Simulation summary

| crystal | symmetry | method | remark | effective mass of electrons [mₑ] |
|---|---|---|---|---|
| GaAl2PAs2 | Imm2 | DFT-LDA | doubtful | 0.32 |